pristine Co(0001) compared to a-SiO2 with a surface OH density of 4.1 per nm², initial uptake of (2,4-dimethylpentadienyl)(ethylcyclopentadienyl)ruthenium with no inhibitor, precursor at 10 Pa by transition-state theory on r2SCAN+rVV10 (no better than guessing on published processes) (remark: this method missed its lab check on sticking probabilities; first steps on ideal surfaces, not a film's selectivity; one patch of a glass that a learned potential made; the slab has a lower form; this approach missed its lab check on selectivity; uptake on SiO2 is rough) -> log10 of the uptake rate on Co(0001) over that on SiO2 (250 °C) 7.1, log10 of the uptake rate on Co(0001) over that on SiO2 (350 °C) 5.7
SiO2(101) (α-cristobalite, NH2 coverage 4.9 nm⁻²), reaction N-H* + Hf(MeCp)2Me(OMe) → N-Hf(MeCp)2Me* + MeOH (Hf(MeCp)2Me(OMe) = methoxo(methyl)bis(methylcyclopentadienyl)hafnium), 1.63 nm² cell, gas at 10 Pa by transition-state theory on HSE06-D3(BJ)//r2SCAN+rVV10 (remark: r2SCAN+rVV10 missed its lab check on sticking probabilities; the slab has a lower form; the surface is metastable, as it has a lower form) -> Arrhenius activation energy of the reaction from the adsorbed state (250 °C) 1.19 eV, log10 of the rate constant of the reaction from the adsorbed state in s⁻¹ (250 °C) -1.5, log10 of the reverse rate constant in s⁻¹ (250 °C) 12.8, log10 of the reaction probability per collision (250 °C) -11.1
non-crystalline HfO2 with an areal fluorine density of 6.7 atoms nm⁻², reaction Ru(tmm)(CO)3 → Ru(tmm)(CO)2* + CO (Ru(tmm)(CO)3 = tricarbonyl(trimethylenemethane)ruthenium) at a full inhibitor layer of butanethiol (bound by BuSH + F* → C4H9S* + HF; 4.2 per nm²), 1.19 nm² cell, gas at 10 Pa by transition-state theory on HSE06-D3(BJ)//r2SCAN+rVV10 (remark: not checked against measurements; a higher saddle may lie on the way; a surface atom is drawn up, over an unknown barrier; an unconfirmed saddle; one patch of a glass that a learned potential made; the slab has a lower form; with estimated vibrations) -> log10 of the rate constant of the reaction from the adsorbed state in s⁻¹ (250 °C) -17.4
bare Cu(111), reaction C5H9O2* → C5H9O* + O* at a full inhibitor layer of pivalic acid (bound by tBuCOOH → C5H9O2* + ½ H2; 3.4 per nm²), 1.48 nm² cell by r2SCAN+rVV10 (remark: this method missed its lab check on layers' densities and losses) -> activation barrier 1.76 eV
amorphous MoO3 slab with a surface OH density of 4.1 per nm², modeling the native oxide on molybdenum, HfCl4 adsorbed on a full inhibitor layer of pyridine (bound by pyridine → C5H4N* + H*; 2.0 per nm²), 1.46 nm² cell, gas at 10 Pa by transition-state theory on optB88-vdW//r2SCAN+rVV10 (remark: not checked against measurements; its electronic state is in doubt; one patch of a glass that a learned potential made; with estimated vibrations) -> log10 of the equilibrium fractional coverage by the intact molecule, ignoring reactions (250 °C) 0.0
hydroxylated w-ZnO(0001) with 5.6 bridging OH nm⁻², reaction [C4H9S]* + MoO2Cl2 → Cl* + [C4H9S]MoO2Cl at a full inhibitor layer of butanethiol (bound by BuSH + OH* → C4H9S* + H2O; 5.5 per nm²), less one molecule per cell,, 1.44 nm² cell, gas at 10 Pa by transition-state theory on HSE06-D3(BJ)//r2SCAN+rVV10 (remark: not checked against measurements; in the adsorbed product the ligand only bridges to the surface; other bonds change too; the polar slab has an unscreened field; the separated products may be too high; with estimated vibrations) -> log10 of the rate constant of desorption of the gaseous product in s⁻¹ (400 °C) 12.8
clean ruthenium (0001) surface, bis(cyclopentadienyl)nickel adsorbed on a full inhibitor layer of aniline (bound by aniline → C6H6N* + ½ H2; 1.9 per nm²), 1.57 nm² cell by optB88-vdW//r2SCAN+rVV10 (remark: not checked against measurements) -> molecular adsorption energy (negative if bound) -0.95 eV
H-covered Si0.5Ge0.5(100)-(2×1) in which both atoms of every dimer carry one H each, reaction Si3H8 → SiH(SiH3)2* + H* (opening one of the surface's Si-Ge bonds), 1.22 nm² cell by r2SCAN+rVV10 (remark: one random arrangement of the alloy) -> Si-Ge distance at the transition state (a bond that the reaction forms) 3.58 Å, H-Si distance at the transition state (a bond that the reaction forms) 1.70 Å, Si-H distance at the transition state (a bond that the reaction breaks) 1.56 Å, Ge-Si distance at the transition state (a bond that the reaction breaks) 3.36 Å, lower bound on the transition state's imaginary frequency 108 cm-1
a-Ta2O5 with a surface OH coverage of 4.7 per nm², reaction Mo(MeCp)(CO)2(NO) → Mo(CO)2(NO)* + MeCp* (Mo(MeCp)(CO)2(NO) = dicarbonyl(methylcyclopentadienyl)(nitrosyl)molybdenum), 1.27 nm² cell by r2SCAN+rVV10 (remark: not checked against measurements; one patch of a glass that a learned potential made; the slab has a lower form) -> reaction energy (from the separated reactants to the adsorbed products, with the surface annealed) -0.45 eV
β-Si3N4(0001) with Si-H and NH surface densities of 6.0 and 6.0 nm⁻², reaction N-H* + Ru(EtCp)2 → N-Ru(EtCp)* + EtCpH (Ru(EtCp)2 = bis(ethylcyclopentadienyl)ruthenium), 1.50 nm² cell, gas at 10 Pa by transition-state theory on HSE06-D3(BJ)//r2SCAN+rVV10 (remark: r2SCAN+rVV10 missed its lab check on sticking probabilities; with estimated vibrations) -> log10 of the rate constant of the reaction from the adsorbed state in s⁻¹ (250 °C) -18.4
clean (100)-oriented TiN surface, tricarbonyl(trimethylenemethane)ruthenium adsorbed on a full inhibitor layer of pentanenitrile (bound by BuCN → C5H8N* + ½ H2; 2.8 per nm²), less one molecule per cell,, 1.78 nm² cell by r2SCAN+rVV10 (remark: not checked against measurements) -> molecular adsorption energy (negative if bound) -1.39 eV
Si(110), with one H on each top Si atom, reaction Si-H* + MoOCl4 → Si-(MoOCl4·H)*, 1.25 nm² cell by rev-vdW-DF2//r2SCAN+rVV10 (remark: r2SCAN+rVV10 missed its lab check on barriers; the path was followed in a higher electronic state) -> transition-state energy (relative to the separated reactants) 0.50 eV
amorphous Al2O3 with 7.2 OH per nm², diethylzinc adsorbed on a full inhibitor layer of aniline (bound by aniline + OH* → C6H6N* + H2O; 4.5 per nm²), 1.11 nm² cell by r2SCAN+rVV10 (remark: not checked against measurements; one patch of a glass that a learned potential made; the slab has a lower form) -> molecular adsorption energy (negative if bound) -0.50 eV
clean tungsten (110) surface, reaction Hf(NMe2)4 → C8H23HfN4* + H* (by C-H scission; Hf(NMe2)4 = tetrakis(dimethylamido)hafnium) at a full inhibitor layer of (tert-butyl)(dimethylamino)dimethylsilane (bound by SiMe2(tBu)(NMe2) → SiC8H20N* + ½ H2; 2.0 per nm²), less one molecule per cell,, 1.48 nm² cell by optB88-vdW//r2SCAN+rVV10 (remark: not checked against measurements; an unconfirmed saddle) -> transition-state energy (relative to the separated reactants) -0.60 eV, activation barrier (from the adsorbed state) 0.38 eV, shift of the transition-state energy by the inhibitor (inhibited less uninhibited surface, each at its best site) 2.33 eV
wurtzite CoO(0001) with 5.7 bridging OH per nm² (a model of native cobalt oxide), reaction C4H12NSi* + H2 → C4H13NSi + H* at a full inhibitor layer of bis(dimethylamino)dimethylsilane (bound by SiMe2(NMe2)2 + H* → SiC4H12N* + C2H7N; 2.8 per nm²), 1.40 nm² cell, gas at 10 Pa by transition-state theory on r2SCAN+rVV10 (remark: this method missed its lab check on layers' densities and losses; a higher saddle may lie on the way; with estimated vibrations) -> log10 of the prefactor of the reaction from the adsorbed state in s⁻¹ (250 °C) 9.4, log10 of the rate constant of the reaction from the adsorbed state in s⁻¹ (250 °C) -12.6
clean cobalt (0001) surface, reaction CoCp(CO)2 → Co(C5H5)(CO)* + CO* (CoCp(CO)2 = dicarbonyl(cyclopentadienyl)cobalt) at a full inhibitor layer of aniline (bound by aniline → C6H6N* + ½ H2; 2.0 per nm²), 1.47 nm² cell, gas at 10 Pa by transition-state theory on optB88-vdW//r2SCAN+rVV10 (remark: not checked against measurements; from a constrained structure, not a true saddle; the inhibitors move aside, over an unknown barrier; the top may be a constrained point on the way into the layer; with estimated vibrations) -> Arrhenius activation energy of the reaction from the adsorbed state (250 °C) 0.56 eV, log10 of the rate constant of the reaction from the adsorbed state in s⁻¹ (250 °C) 6.7, log10 of the reverse rate constant in s⁻¹ (250 °C) -11.2, log10 of the reaction probability per collision (250 °C) -2.6
clean platinum (111) surface, reaction [C4H7O]* + MoO2Cl2 → Cl* + [C4H7O]MoO2Cl* at a full inhibitor layer of butanal (bound by butanal → C4H7O* + ½ H2; 5.4 per nm²), less one molecule per cell,, 1.67 nm² cell, gas at 10 Pa by transition-state theory on optB88-vdW//r2SCAN+rVV10 (remark: not checked against measurements; from a constrained structure, not a true saddle; the product can fall back, so it assumes a further step that takes 1 s; the reference layer relaxed to a lower form; the top may be a constrained point on the way into the layer; with estimated vibrations) -> log10 of the net rate per site in s⁻¹, ignoring competing reactions (250 °C) -15.1, log10 of the net rate per site in s⁻¹, ignoring competing reactions (400 °C) -14.8, log10 of the net rate per site in s⁻¹, ignoring competing reactions (550 °C) -14.5
amorphous WO3 with 4.1 OH per nm² (a model of tungsten's native oxide), carrying the product of O-H* + Mo(NtBu)2(NMe2)2 → O-Mo(NtBu)2(NMe2)* + HNMe2, reaction Mo(NtBu)2(NMe2)* + H2 → MoH(NtBu)2* + HNMe2, 1.46 nm² cell, gas at 10 Pa by transition-state theory on rev-vdW-DF2//r2SCAN+rVV10 (remark: not checked against measurements; one patch of a glass that a learned potential made; the precursor's own reaction is doubtful) -> Arrhenius activation energy of the reaction from the adsorbed state (250 °C) 1.35 eV, log10 of the rate constant of the reaction from the adsorbed state in s⁻¹ (250 °C) -2.1, log10 of the reverse rate constant in s⁻¹ (250 °C) 2.5, log10 of the reaction probability per collision (250 °C) -15.2
amorphous TiO2 with 4.1 OH per nm², carrying the product of O-H* + Ru(chd)(CO)3 → O-Ru(CO)3(chd·H)*, H2 adsorbed, 1.46 nm² cell by r2SCAN+rVV10 (remark: one patch of a glass that a learned potential made) -> change in the cell's dipole moment on adsorption (positive if its positive end points outward) 0.03 e Å, zero-point correction to the adsorption energy 0.09 eV, harmonic entropy of adsorption (250 °C, 1 bar) -93 J/(mol K)
disordered RuO2 layer on Ru(0001), with 3.8 OH per nm² (a model of ruthenium's native oxide), reaction hexyne → C6H9* + H* (by C-H scission; hexyne = 3-hexyne), 1.57 nm² cell, gas at 10 Pa by transition-state theory on optB88-vdW//r2SCAN+rVV10 (remark: r2SCAN+rVV10 missed its lab check on sticking probabilities; its electronic state is in doubt; one patch of a glass that a learned potential made; with estimated vibrations) -> log10 of the rate constant of the reaction from the adsorbed state in s⁻¹ (250 °C) 2.3